[r²SCAN ΔSCF on r²SCAN+rVV10 geometries] clean TiN(100) surface, surface Ti atom (bonded to 5 N, and to O of the adsorbate; 0.1 Å below the adsorbate-free surface's top heavy atom; one of 2 alike) beside intact adsorbed tBuCOOH, surface concentration Γ = 0.86 nm⁻² (remark: its lab check passed, but had no case like this; its calibration, in a metal, may not carry over; at best metastable, as a reacted form is lower): core-level Ti 2p3/2 binding energy (from the Fermi level, calibrated to one measured line) = 454.83 eV
[RPBE ΔSCF on r²SCAN+rVV10 geometries] bare C54-TiSi2(001), surface Ti atom (bonded to 8 Si, and to F of the adsorbate; 0.1 Å above the adsorbate-free surface's top heavy atom) beside intact adsorbed MoF6, coverage 0.64 per nm² (remark: its lab check passed, but had no case like this; the thin slab distorts; the surface is metastable, as it has a lower form; partly dissociated, with a bond stretched by over 18%; its calibration, in a metal, may not carry over; at best metastable, as a reacted form is lower; a bond of the surface opens): core-level Ti 2p3/2 binding energy (from the Fermi level, calibrated to one measured line) = 454.19 eV
[RPBE ΔSCF on r²SCAN+rVV10 geometries] gaseous tetraethoxotitanium (Ti(OEt)4), Ti atom (bonded to 4 O), isolated, in vacuum (remark: its calibration, in a metal, may not carry over; less sure for a transition metal in a compound): core-level Ti 2p3/2 binding energy (from the vacuum level, calibrated to one measured line) = 462.16 eV
[LAK ΔSCF on r²SCAN geometries] amorphous ZrO2 between TiN(001) electrodes, mean line of the regular Ti atoms inside the electrode in a stack (remark: one small model of the interface; the stack has a lower, rebuilt form): core-level Ti 2p3/2 binding energy (from the Fermi level, calibrated to one measured line) = 454.99 eV
[PBEsol ΔSCF on r²SCAN geometries] TiN(001)/a-HfO2/TiN(001) stack with 5.2 extra O atoms per nm², Ti atom (bonded to 5 N at 1.96 to 2.13 Å and 1 O at 2.24 Å; bonded to the added O; 2.0 Å into the electrode from the electrode's outer plane) at O on N's site (4.3 Å into the electrode from the electrode's outer plane) in a stack (remark: atoms' shifts narrowly missed their lab check; one small model of the interface; the stack has a lower, rebuilt form): core-level Ti 2p3/2 binding energy (from the Fermi level, calibrated to one measured line) = 455.83 eV, core-level Ti 2p binding-energy shift (relative to the mean line inside the electrode without the defect) = 0.33 eV, initial-state part of the Ti 2p shift (relative to the mean line inside the electrode without the defect) = 0.32 eV, final-state (screening) part of the Ti 2p shift (relative to the mean line inside the electrode without the defect) = 0.01 eV
[PBEsol ΔSCF on r²SCAN+rVV10 geometries] clean anatase-TiO2(101) slab, surface Ti atom (bonded to 5 O, and to Cl of the adsorbate; 0.7 Å below the adsorbate-free surface's top heavy atom; one of 2 alike) beside reacted MoOCl4 (split into Cl3MoO (on O and Ti) and Cl (on Ti)), surface concentration Γ = 0.86 nm⁻² (remark: its lab check passed, but had no case like this; its calibration, in a metal, may not carry over; other products may be lower; less sure for a transition metal in a compound): core-level Ti 2p3/2 binding energy (from the vacuum level of the adsorbate-free surface, calibrated to one measured line) = 462.80 eV
[LAK ΔSCF on r²SCAN geometries] orthorhombic Hf0.5Zr0.5O2 between TiN(111) electrodes with 5.6 more O per nm², Ti atom (bonded to 3 N at 2.06 to 2.08 Å and 3 O at 2.12 to 2.33 Å; in the electrode's outer plane that the polarization points away from) in a stack (remark: atoms' shifts narrowly missed their lab check; one small model of the interface; the oxide has a head-to-head domain wall): core-level Ti 2p3/2 binding energy (from the Fermi level, calibrated to one measured line) = 454.96 eV, core-level Ti 2p binding-energy shift (relative to the mean line inside the electrode) = -0.06 eV
[PBEsol ΔSCF on r²SCAN+rVV10 geometries] bare Ru(0001) slab, Ti atom (in C6H18N3Ti; bonded to 3 N, and to 3 Ru of the surface) of the adsorbed product of the step Ti(NMe2)4 → Ti(NMe2)3* + NMe2*, surface concentration Γ = 0.99 nm⁻² (remark: its lab check passed, but had no case like this; its calibration, in a metal, may not carry over; the product may have lower forms; less sure for a transition metal in a compound): core-level Ti 2p3/2 binding energy (from the Fermi level, calibrated to one measured line) = 454.49 eV